formula & case & method & shortest bond length from Pb to ammonia [Å] & longest bond length from Pb to ammonia [Å] \\
\hline
Pb(NH3)6²⁺ (aq) & distorted pentagonal pyramidal, singlet & B3LYP-D4/C-PCM with no outer waters & 2.477 & 2.784 \\